Computed values

compound & functional & remark & standard deviation over sites beside voids of the energy as two hydroxyls less that as the whole molecule [eV] \\
\hline
incorporated water (one molecule, as H2O or two hydroxyls) in amorphous In-Ga-Zn-O with [In]:[Ga]:[Zn] = 1:1:4 & r2SCAN & a learned potential made the glass; not checked against measurements, and a related check on crystals missed & 0.36 \\